Computed values

Q: What does LAK give for tetragonal zirconium tantalum carbide (ZrTaC2) (P4/mmm, #123) (remark: doubtful: it includes the strain energy of another functional's geometry)?
A: The mixing enthalpy with respect to Fm-3m ZrC and Fm-3m TaC is -2.132 meV per atom.

Task: estimate the DFT-PBE result for cubic zirconium tantalum carbide (Zr3TaC4) (Pm-3m, #221) (remark: doubtful).
Answer: mixing enthalpy with respect to Fm-3m ZrC and Fm-3m TaC -17.17 meV per atom